Calculated properties

compound & space group & theory & result \\
\hline
La$_{2}$CoSn$_{4}$ & Amm2, #38 & DFT-r2SCAN & enthalpy of formation -0.62 eV per atom \\
Ti$_{9}$Sn$_{2}$Si$_{2}$C$_{6}$ & R$\bar{3}$m, #166 & DFT-r2SCAN & net magnetization 0.00 μB per atom \\
WTeSe & Cm, #8 & r2SCAN+rVV10 & V/N 23.4 Å^3/atom \\
monoclinic BiMnO$_{3}$ & C2/c, #15 & DFT-HSE06 & enthalpy of formation -1.45 eV per atom \\